DFT results

Crystal, Space group, Theory, Remark, Hole conductivity effective mass (directional harmonic mean) [m₀]
MgGe₂I₆, C2/m, r2SCAN+rVV10, doubtful, 0.907